crystal  symmetry  case  experiment  theory  remark  result
Sc3Hf6Ti3AsTe23(0001) surface  P3  -  -  the study of adsorption in HSE06+D4 (starting from r²SCAN's structures)  -  ΔE_ads(COOH) at the HSE06-D4 level -1.01 eV
CdSnSbP  Cc  -  -  HSE06  -  computed minimum vertical gap between the valence and conduction bands 0.58 eV; computed band gap including spin-orbit coupling 0.50 eV
Mg4Te3Se  P-4m2  -  -  G0W0@r²SCAN  -  computed direct–fundamental quasiparticle gap difference (G₀W₀, electron–hole interaction neglected) 0.00 eV
Sc2TaNb20S40  P-1  -  -  LDA  -  average volume per atom 18.1 Å³/atom
CuMnTiO4  Imma  -  -  r²SCAN+U  -  average volume per atom 10.9 Å³/atom
TmZrGa4  Imm2  -  -  r2SCAN  4f moments left out  net magnetic moment μ 0.00 μ_B/atom
Na3AgSn2S6  C2/m  -  -  r2SCAN  -  electronic contribution to the dielectric constant from r2SCAN 6.10
Mn4As3Te  Cmmm  -  -  r2SCAN  -  enthalpy of formation -0.38 eV/atom
Pt2TiS6(0001) surface  P-3m1  -  -  r²SCAN+rVV10  -  surface energy per unit area 0.19 J m⁻²
Li2NH  Pnma  (011) surface  -  r2SCAN  -  surface energy per unit area 0.19 J m⁻²
ordered Mg0.75Hg0.25Se  I-42m  -  -  derived from HSE06, and from the study of doping limits (r²SCAN+rVV10, against HSE06's band edges)  -  doping-limit window width 2.13 eV
zinc-blende InAs  F-43m  -  density 5.66 g/cm³ (300 K), cohesive energy 549 kJ/mol, or 2.85 eV per atom (zinc blende)  r2SCAN  -  mass per unit volume 5.53 g/cm³; energy above the convex hull of competing phases -309 meV per atom; E_coh per atom 3.02 eV/atom
Zn3Ge5Re4O6N10  R3m  (11-20) surface  -  PBEsol  -  surface energy per unit area 1.96 J m⁻²
KNaBa4As2O  I4/mcm  -  -  r²SCAN+rVV10  -  enthalpy of formation -1.27 eV/atom
Al2SiSe  Pna21  (010) surface  -  r2SCAN  -  surface energy per unit area 0.70 J m⁻²
La15Al16O48  R32  -  -  r2SCAN  -  average volume per atom 11.0 Å³/atom
Fe2Ge  P-3m1  -  -  r2SCAN  -  mass per unit volume 8.10 g/cm³; energy above the convex hull of competing phases 135 meV per atom; E_coh per atom 4.34 eV/atom; N(EF) 0.50 per eV per atom
ordered Sc0.2Al0.8N  R3m  Va_{N}[0]  -  r2SCAN  -  ΔM_tot per vacancy 1 Bohr magnetons
TlLa4AlTiTa4O20  P-1  -  -  r2SCAN  -  average volume per atom 15.0 Å³/atom
K4Na4Tl3InAl4F24  P-42m  -  -  r²SCAN+rVV10  -  rigidity modulus 28 GPa; E-modulus 72 GPa
niobium(II) sulfide(112) surface  P4/nmm  -  -  r²SCAN+rVV10  perhaps lowered by a distortion  surface energy per unit area 0.68 J m⁻²
Ni8CrNb15O48  P1  -  -  r²SCANh  the magnetic order is undecided  net magnetic moment μ 0.04 μ_B/atom
Rh7Au5Be10  Amm2  -  -  r2SCAN  -  rigidity modulus 74 GPa; E-modulus 196 GPa
Ba2RuTaO6  Fm-3m  (210) surface  -  r2SCAN  -  surface energy per unit area 1.35 J m⁻²